DFT results

crystal; space group; system; method; remark; result
wurtzite AlN; P63mc; Tc on Al's site, charge -2, spin 2, about Cs symmetry, nucleus: Al with 4 N at 1.87 to 1.90 Å, 5.09 Å from the atom with the most spin, mean of 2 alike; r2SCAN on HSE06 geometries; the sign means little, as η is near 1; ²⁷Al quadrupolar coupling constant -2.12 MHz
orthorhombic Rh₂Si; Pnma; Co₂Si structure with b < a < c, under uniaxial tensile stress in the [010] direction; DFT (r2SCAN); past the first instability in r2SCAN; d(Rh–Rh) (most elongated Rh–Rh bond, tensile strain ε = 20%) 3.493 angstrom